DFT results

GaBNAs (P3m1), at 1 GPa / rev-vdW-DF2 / lattice constant a: 2.649 Å / lattice constant c: 9.133 Å / density: 5.069 g/cm³ / mean distance to the nearest neighbour: 2.090 Å / shortest distance from Ga to its first shell of neighbours: 2.649 Å / longest distance from Ga to its first shell of neighbours: 2.899 Å
ordered Mg0.25Hg0.25Zn0.5Te (P-4m2) / r2SCAN meta-GGA / mean electron effective mass: 0.11 m_e
VNbO5 (Cm), -0.8% biaxial strain in the (001) plane / PET-OMat-S (machine-learned potential) / energy relative to the unstrained cell: 1.532 meV/atom / mean in-plane stress, positive in tension: -2.199 GPa
ordered EuHg0.5Cd0.5 (Fm-3m) / DFT-LDA / mean Fermi velocity: 4.949 10⁵ m/s / largest spin moment on one atom: 7.055 μB